First-principles data

[r2SCAN+rVV10 with HSE06 band edges] R-3m Bi3Se4(0001) on P4/nmm SnO(001) (remark: this method failed a lab check: a barrier's change between two metals on one substrate): Schottky barrier Φ_n = 0.09 eV, Schottky barrier Φ_p = 0.15 eV
[r2SCAN+rVV10] Ir(001) in contact with HfO2(001) (tetragonal zirconia structure): metal–substrate distance = 1.67 Å
[r2SCAN+rVV10] Pnnm FeSe2(101) deposited on P63/mmc InGaO3(11-20): W_sep = 0.82 J/m2, closest atomic contact across the interface = 2.33 Å, interfacial dipole energy = -0.18 eV
[r2SCAN+rVV10] Fm-3m CsF(100) on I41/amd LuPO4(110): W_sep = 0.62 J/m2, closest atomic contact across the interface = 2.10 Å, interfacial dipole energy = -2.85 eV
[r2SCAN+rVV10] Mo(110) on PbF2(111) (fluorite structure) (remark: this method failed a lab check: a work of adhesion's change between two substrates): W_sep = 1.09 J/m2, effective work of adhesion min(W_sep, 2γ_metal) = 1.09 J/m2, Young–Dupré contact angle = 133 degrees
[r2SCAN+rVV10 with HSE06 band edges] P-4m2 InGaAs2(112) [zincblende (110)] on I-42d CuAlTe2(110), fit 2 (remark: not checked against measurements): valence band step from CuAlTe2 to InGaAs2 = 0.14 eV, conduction band step from CuAlTe2 to InGaAs2 = -1.41 eV
[r2SCAN+rVV10] P-3m1 Mg(OH)2(0001) deposited on Fm-3m Rh(111) (remark: this method missed its lab check): total (electronic + ionic) dielectric constant of the film's bulk phase along the interface normal = 4.10, ion-clamped dielectric constant of the film's bulk crystal perpendicular to the film plane = 2.56
[r2SCAN with HSE06 band edges] AlSb(001) contacted by ScAs (remark: this method failed a lab check: a barrier's change between two contacts on one III–V crystal; this method failed a lab check: a barrier's change between two nitrides or other such compounds on Si or Ge): Schottky barrier Φ_n = 0.49 eV, Schottky barrier Φ_p = 1.08 eV
[r2SCAN+rVV10 with HSE06 band edges] Fm-3m NdN(100)/P-4m2 Si3Ge(110) [diamond structure (100)] stack (remark: 4f levels left out): valence band step from Si3Ge to NdN = -0.04 eV, conduction band step from Si3Ge to NdN = -0.37 eV
[r2SCAN+rVV10 with HSE06 band edges] F-43m CdTe(100)/P21/c HfO2(11-1) stack: valence band step from HfO2 to CdTe = 3.11 eV, conduction band step from HfO2 to CdTe = -1.26 eV
[DFT-r2SCAN] N_Si substitutional defect at the Si(001)-SiO2 interface, rough-interface model, 1.69×10¹⁴ atoms/cm² (remark: another sort of site lies lower; energies inside the oxide are probably several eV too high; a lone dopant may differ; an idealized interface; this method failed its lab check): ΔE_site (O-substitutional, at interface, main interface site = 0) = 0.02 eV, energy at the Si site in bulk SiO2 relative to the main interface site = 13.78 eV, energy at the O site in bulk SiO2 relative to the main interface site = 0.97 eV
[DFT-r2SCAN] Ge in place of Si at the interface of C49-TiSi2(131) on Si(111), 1.3×10¹⁴ per cm² (remark: an idealized interface; this method failed its lab check): n-type Schottky barrier Φ_Bn = 0.67 eV, p-type SBH = 0.11 eV
[r2SCAN+rVV10] F-43m TiNiSn(110) deposited on P4mm BaTiO3(110): W_sep = 2.18 J/m2, closest atomic contact across the interface = 1.83 Å, interfacial dipole energy = 1.12 eV
[r2SCAN+rVV10 with HSE06 band edges] WSe2 on antimonene (remark: this method failed a lab check: barrier for holes): valence band step from WSe2 to antimonene = 0.345 eV
[r2SCAN+rVV10 with HSE06 band edges] MoSeS/PtSe2 bilayer: conduction band step from PtSe2 to MoSeS = -0.226 eV
[DFT-r2SCAN] V3Si on GaN(10-10): specific interfacial energy = 1.96 J/m2
[r2SCAN+rVV10 with HSE06 band edges] P3121 Se(10-10)/P63/mmc SrAgP(0001) stack: valence band step from SrAgP to Se = -0.38 eV, conduction band step from SrAgP to Se = 0.25 eV
[HSE06+SOC] In0.1875Ga0.8125As/Ge on Ge(110): valence band step from Ge to In0.1875Ga0.8125As = -0.462 eV, calculated band gap of In0.1875Ga0.8125As = 1.057 eV, calculated band gap of Ge = 0.716 eV
[r2SCAN+rVV10] Fm-3m SrF2(111) deposited on Pm-3m NiAl(111) (remark: carriers leaked into the film; an idealized interface; this method failed its lab check): frozen-ion inverse interfacial capacitance = -1.0 m²/F, frozen-ion interfacial contribution to the equivalent oxide thickness = -0.3 Å
[r2SCAN with hybrid band edges] InGaAs2–Si0.9Al0.1O1.95 interface (remark: a learned potential made the glass; this method failed its lab check): electron tunneling barrier = 4.915 eV, hole tunneling barrier = 3.881 eV
[r2SCAN+rVV10] P63/mmc Cr2AlC(0001) deposited on Pca21 HfO2(210): closest atomic contact across the interface = 2.05 Å, interfacial dipole energy = 1.26 eV
[r2SCAN+rVV10 with HSE06 band edges] P63/mmc BN(0001)/R-3m NaHF2(01-12) stack: valence band step from NaHF2 to BN = 2.95 eV, conduction band step from NaHF2 to BN = -0.95 eV
[r2SCAN+rVV10] P4/mmm CoPt(101) deposited on P-3m1 SrMg2Bi2(0001) (remark: this method failed a lab check: work of separation): W_sep = 1.83 J/m2
[DFT-r2SCAN] ZnO(000-1) contacted by MgEr: specific interfacial energy = -9.04 J/m2